Computed values

reaction Ru(CH3C(CH)CHC(CH2)CH3)(dmpd)* → Ru(dmpd)* + CH3C(CH)CHC(CH2)CH3* on Ru(0001), dmpd: 2,4-dimethylpentadienyl; r2SCAN+rVV10//rev-vdW-DF2 (remark: this method puts whole depositions too far uphill); reaction energy (each species adsorbed separately) -0.57 eV